Within LAK on r2SCAN geometries, SiGe (F-43m) with C on 3.12% of the Ge sites (7.3×10²⁰ cm⁻³) (ordered alloy, periodic array of neutral dopants, at the undoped r2SCAN lattice, no spin-orbit coupling) (remark: the same calculation in HSE06 missed its lab check; other states lie between the host-like edges) is found to have a calculated change in the band gap on doping (between the host-like band edges) of -0.034 eV.

TiO₂ (rutile) ((100) film at +0.5% biaxial strain, space group C2, the ideal rutile cell's axes, single domain at 0 K and fixed strain) was studied in DFT (PBEsol) (remark: the same calculation in r2SCAN+rVV10 missed its lab check; its symmetry isn't settled; undoped rutile TiO2 comes out much too soft), where its mean static permittivity equals 590, its static permittivity normal to the film equals 252, its static permittivity along a equals 252, its static permittivity along b equals 300 and its static permittivity along c equals 1210.

An H atom (neighbours In at 2.45 Å (which has 4 O); nearest O at 2.40 and 2.61 Å; H at 0.766 Å) at an O vacancy holding two H (charge +1; as H2; the missing O was bonded to 2 In, 1 Ga and 1 Zn; nearest metals Ga at 2.0 Å, Zn at 2.6 Å, In at 2.8 Å, In at 3.1 Å and In at 3.6 Å) in In-Ga-Zn oxide (amorphous, 3:2:1 metal atomic ratio) was studied in HSE06 on r2SCAN geometries (remark: a learned potential made the glass; it may ionize in a larger cell; this form is never the stable one in HSE06), where its net s spin on the atom (in its PAW sphere) equals 0.032 electrons.

outward diffusion of N at the Al/Sc-terminated Al3Sc(111) surface (1.1 N atoms/nm², from its most stable site up to 2.15 Å deep to that on the surface) was studied in rev-vdW-DF2 (remark: not checked against measurements), where its overall barrier (without zero-point energy) equals 0.46 eV, its zero-point correction to the barrier equals -0.01 eV and its rate prefactor (300 °C) equals 5.8e+12 s⁻¹.

the reaction Ta((CH3)3CNH)(NH)* → Ta((CH3)3CNH2)N* on N-terminated ε-TaN(10-11) was studied in optB88-vdW//rev-vdW-DF2 (remark: this method puts whole depositions too far uphill), where its reaction energy (each species adsorbed separately) equals 0.47 eV.

An isolated [001] wire in vacuum, 0.82 nm in diameter, of orthorhombic TiSi (Pnma, orthorhombic) (18 atoms per unit cell, composition Ti₉Si₉) was studied in r2SCAN meta-GGA (remark: not checked against measurements; magnetic here, unlike the bulk, perhaps spuriously), where its excess energy over the bulk crystal (0 K) equals 0.890 eV/atom and its excess energy per nominal surface area (0 K) equals 1.99 J/m².

Within PBEsol on r2SCAN geometries, Ta interstitial in a-Ti₄₂Si₈N₅₀ (optimized from starting points in the largest free-volume pockets, avg. over sites) (remark: not checked against measurements; a learned potential made the glass) is found to have a solution energy (against bulk Ta) of -0.75 eV.

Within LAK on r2SCAN geometries, a Zn atom (bonded to 4 O at 1.93 to 2.01 Å) in InGaZnO₄ in a low-density amorphous state at 5.53 g/cm³ (pristine structure from quench run 1) (remark: such values missed their lab check; a learned potential made the glass) is found to have a quadrupole coupling C_Q of ⁶⁷Zn of 28.1 MHz.

The reaction HfCl2* + 2 F* → Hf vacancy + HfF2Cl2(g) at a top Hf atom (originally bonded to 6 F) on amorphous HfOF₂ (a-HfOF₂) (1.39 nm² surface cell) was studied in ωB97M-V//r2SCAN+rVV10 (remark: not checked against measurements; one site of one small amorphous model), where its desorption energy of the etch product equals 3.05 eV.

Within a collision-limit estimate on r2SCAN-D4//PBE0-D3(BJ), the gas-phase reaction SbH2(NiPr2) → SbH2 + NiPr2 (remark: not checked against measurements) is found to have a log10 of an upper bound on the high-pressure rate constant in s⁻¹ (200 °C) of 0.3, a log10 of an upper bound on the high-pressure rate constant in s⁻¹ (300 °C) of 3.5 and a log10 of an upper bound on the high-pressure rate constant in s⁻¹ (400 °C) of 5.8.

thermal Rh ALD on Rh(111) (Rh(Me-amd)(CO)₂ + (CH₃)₂NNH₂) (doses: 10 Pa for 2 s then 100 Pa for 10 s, with 5 s purges, Me-amd: N,N'-dimethylacetamidinate) was studied in a mean-field microkinetic model on optB88-vdW//rev-vdW-DF2 (worse than guessing on published processes) (remark: this model missed its lab check; the model has no sink for the precursor's carbon, so any that stays limits growth; unlimited, CVD-like growth from an endless supply of gas, with solid C favoured), where its net Rh growth per cycle (300 °C) equals 3.4 atoms/nm² and its net Rh growth per cycle (400 °C) equals 37 atoms/nm².

Within RPBE at r2SCAN's lattice, a nearest-neighbor N_As–Hᵢ pair in GaAs (trigonal C_3v center, charge q = +1) is found to have a bond length H-N (at the defect, 64-site cell, one k-point) of 1.031 Å.

O-site N in amorphous In-Zn mixed oxide ([In]:[Zn] = 5:1) (at an O site originally bonded to Zn at 2.04 Å, In at 2.27 Å, In at 2.32 Å, In at 2.43 Å, In at 2.53 Å, Fermi level at the conduction band minimum, against ½N2 and ½O2) was studied in HSE06 hybrid DFT (remark: a learned potential made the glass; not checked against measurements, and a related check on crystals missed; one site in one model), where its formation energy (charge +1) equals 4.71 eV and its formation energy (charge -1) equals 4.11 eV.

Within r2SCAN+rVV10, the reaction Hf(CH3)4* → Hf vacancy + Hf(CH3)4(g) at a top Hf atom (originally bonded to 4 O and 3 Cl) on chlorinated monoclinic HfO2(-111), with 9.2 Cl per nm² (1.31 nm² cell) (remark: not checked against measurements; includes the strain of a crowded layer; may include a rearrangement of the surface) is found to have a desorption energy of the etch product of 1.52 eV.

gaseous ReO (name: rhenium monoxide) was studied in binary-encounter-Bethe (BEB) theory on Hartree-Fock orbitals with an ωB97M-V threshold (remark: not checked against measurements; Hartree-Fock's electronic state may differ from DFT's; a ground state's spin is unsure; lacks the spin-orbit correction), where its electron-impact ionization rate coefficient (Maxwellian electrons, kT = 2 eV) equals 3.7e-16 m³/s, its electron-impact ionization rate coefficient (Maxwellian electrons, kT = 3 eV) equals 2.3e-15 m³/s, its electron-impact ionization rate coefficient (Maxwellian electrons, kT = 5 eV) equals 1.2e-14 m³/s and its electron-impact ionization rate coefficient (Maxwellian electrons, kT = 10 eV) equals 5.2e-14 m³/s.

Within r2SCAN+rVV10, the ligand transfer F* + Hhfac → hfac* + HF, which hands hfac to a top Hf atom (originally bonded to 6 F) on (1̄11) HfF₄ (1.78 nm² surface cell) is found to have a length of the new O-Hf bond in the product of 2.09 Å.